Computed values

| crystal | case | functional | remark | result |
|---|---|---|---|---|
| In-Ga-Zn oxide (amorphous, 2:1:3 metal atomic ratio) | O atom (bonded to 3 In and 1 Zn; 3.12 Å from the defect) at an O vacancy holding one H (charge -1; as H on metal; the missing O was bonded to 1 In and 2 Zn; nearest metals Zn at 1.9 Å, Zn at 2.2 Å, In at 2.4 Å, In at 2.8 Å and Zn at 3.1 Å) | LAK on r²SCAN geometries | such values missed their lab check; a learned potential made the glass; it may ionize in a larger cell; metals trap two of the electrons, and in HSE06 such forms are almost never as stable as charge +1 | C_Q (e²qQ/h) of ¹⁷O 2.42 MHz |
| In-Ga-Zn oxide (amorphous, 4:1:1 metal atomic ratio) | O atom (bonded to 3 In and 1 Zn; 3.79 Å from the defect) at an O vacancy holding one H (charge -1; as H on metal; the missing O was bonded to 2 In, 1 Ga and 1 Zn; nearest metals Zn at 1.8 Å, In at 1.8 Å, Zn at 2.5 Å, In at 2.7 Å and In at 3.5 Å) | LAK on r²SCAN geometries | such values missed their lab check; a learned potential made the glass; it may ionize in a larger cell; metals trap two of the electrons, and in HSE06 such forms are almost never as stable as charge +1; the sign means little, as η is near 1 | C_Q (e²qQ/h) of ¹⁷O 2.63 MHz |
| non-crystalline InGaZnO4 formed by cooling at 270 kelvin per picosecond | O atom (bonded to 2 In and 2 Zn; 3.74 Å from the defect) at interstitial H (charge -1; as a hydroxyl; nearest metals Ga at 2.5 Å, Zn at 2.6 Å, Zn at 2.7 Å, In at 2.7 Å and Zn at 2.8 Å) | LAK on r²SCAN geometries | such values missed their lab check; a learned potential made the glass; it may ionize in a larger cell; metals trap two of the electrons, and in HSE06 such forms are almost never as stable as charge +1; includes a lasting rearrangement of the glass | C_Q (e²qQ/h) of ¹⁷O 2.68 MHz |
| amorphous InGaO_x (In/Ga = 1/1) | O atom (bonded to 2 In and 1 Ga; 2.86 Å from the defect) at an O vacancy (charge 0; the missing O was bonded to 1 In and 2 Ga; nearest metals Ga at 1.4 Å, Ga at 1.6 Å, In at 2.6 Å, In at 3.8 Å and In at 3.9 Å) | HSE06 on r²SCAN geometries | such values missed their lab check; a learned potential made the glass | C_Q (e²qQ/h) of ¹⁷O 4.09 MHz |
| In-Ga-Zn oxide (amorphous, 4:2:3 metal atomic ratio) | O atom (bonded to 3 In and 1 Zn at 1.95 to 2.25 Å), melt-quench model no. 2, without defects | r2SCAN | such values missed their lab check; a learned potential made the glass | C_Q (e²qQ/h) of ¹⁷O 2.67 MHz; ηQ 0.53 |
| amorphous InZnO_x (In/Zn = 5/1) | O atom (bonded to 3 In and 1 Zn at 1.88 to 2.33 Å), melt-quench model no. 1, without defects | r²SCAN with semicore states | such values missed their lab check; a learned potential made the glass | C_Q (e²qQ/h) of ¹⁷O 3.71 MHz |
| amorphous In2O3 | O atom (bonded to 4 In at 2.08 to 2.54 Å), defect-free, quenched sample 1 | r²SCAN with semicore states | such values missed their lab check; a learned potential made the glass | C_Q (e²qQ/h) of ¹⁷O -2.75 MHz |
| In-Ga-Zn oxide (amorphous, 5:1:3 metal atomic ratio) | O atom (bonded to 2 In and 2 Zn; 3.29 Å from the defect) at an O vacancy (charge +2; the missing O was bonded to 3 In and 1 Ga; nearest metals In at 2.3 Å, In at 2.3 Å, Ga at 2.5 Å, In at 2.6 Å and In at 3.4 Å) | LAK on r²SCAN geometries | such values missed their lab check; a learned potential made the glass | C_Q (e²qQ/h) of ¹⁷O -2.94 MHz |
| amorphous In-Ga-Zn oxide (In:Ga:Zn = 1:3:6) | O atom (bonded to 3 Ga and 1 Zn; 2.97 Å from the defect) at an O vacancy (charge 0; the missing O was bonded to 1 Ga and 3 Zn; nearest metals Ga at 1.6 Å, Zn at 1.6 Å, Zn at 1.9 Å, Zn at 2.5 Å and Zn at 3.3 Å) | r2SCAN | such values missed their lab check; a learned potential made the glass | C_Q (e²qQ/h) of ¹⁷O -2.29 MHz; ηQ 0.81 |
| In-Ga-Zn oxide (amorphous, 2:1:2 metal atomic ratio) | O atom (bonded to 1 In, 1 Ga and 2 Zn; 2.76 Å from the defect) at an O vacancy (charge +2; the missing O was bonded to 2 In and 2 Zn; nearest metals Zn at 1.8 Å, In at 2.3 Å, Zn at 2.9 Å, In at 2.9 Å and Zn at 3.2 Å) | r2SCAN | such values missed their lab check; a learned potential made the glass | C_Q (e²qQ/h) of ¹⁷O -2.49 MHz; ηQ 0.42 |
| In-Ga-Zn oxide (amorphous, 5:1:6 metal atomic ratio) | O atom (bonded to 2 In and 2 Zn at 1.98 to 2.18 Å), melt-quench model no. 3, without defects | HSE06 on r²SCAN geometries | such values missed their lab check; a learned potential made the glass | C_Q (e²qQ/h) of ¹⁷O 4.47 MHz |
| amorphous InZnO_x (In/Zn = 1/5) | O atom (neighbours Zn at 1.84 Å (which has 3 O), Zn at 1.96 Å (4 O), Zn at 1.99 Å (3 O), Zn at 2.03 Å (4 O); 1.88 Å from the defect) at an O vacancy (charge 0; the missing O was bonded to 1 In and 4 Zn; nearest metals Zn at 1.7 Å, Zn at 1.7 Å, In at 2.3 Å, Zn at 2.3 Å and Zn at 2.4 Å) | LAK on r²SCAN geometries | such values missed their lab check; a learned potential made the glass; it may ionize in a larger cell | C_Q (e²qQ/h) of ¹⁷O -2.71 MHz; ηQ 0.35 |
| In-Ga-Zn oxide (amorphous, 1:2:1 metal atomic ratio) | O atom (of a hydroxyl; neighbours Zn at 2.06 Å (which has 4 O), In at 2.21 Å (5 O), In at 2.37 Å (5 O); H at 0.990 Å; 0.99 Å from the defect) at interstitial H (charge -1; as a hydroxyl; nearest metals Zn at 2.3 Å, Zn at 2.4 Å, Ga at 2.5 Å, In at 2.7 Å and In at 3.0 Å) | HSE06 on r²SCAN geometries | such values missed their lab check; a learned potential made the glass; metals trap two of the electrons, and in HSE06 such forms are almost never as stable as charge +1 | C_Q (e²qQ/h) of ¹⁷O -4.54 MHz; ηQ 0.62 |
| amorphous Ga-Zn oxide (Ga:Zn = 1:5) | O atom (bonded to 1 Ga and 2 Zn at 1.83 to 1.94 Å), defect-free, quenched sample 1 | LAK on r²SCAN geometries | such values missed their lab check; a learned potential made the glass | C_Q (e²qQ/h) of ¹⁷O 4.88 MHz |
| In-Ga-Zn oxide (amorphous, 1:1:2 metal atomic ratio) | O atom (bonded to 1 In, 1 Ga and 2 Zn; 3.87 Å from the defect) at interstitial H (charge -1; as H on metal; nearest metals Zn at 1.7 Å, In at 1.9 Å, Zn at 2.7 Å, Ga at 2.9 Å and Zn at 3.4 Å) | LAK on r²SCAN geometries | such values missed their lab check; a learned potential made the glass; usually not the lowest form at this charge; includes a lasting rearrangement of the glass | C_Q (e²qQ/h) of ¹⁷O -2.49 MHz |
| In-Ga-Zn oxide (amorphous, 3:1:2 metal atomic ratio) | O atom (bonded to 3 In and 1 Zn; 2.92 Å from the defect) at interstitial H (charge +1; as a hydroxyl; nearest metals Zn at 2.3 Å, Zn at 2.3 Å, Zn at 2.5 Å, In at 2.6 Å and In at 2.7 Å) | LAK on r²SCAN geometries | such values missed their lab check; a learned potential made the glass | C_Q (e²qQ/h) of ¹⁷O 1.24 MHz |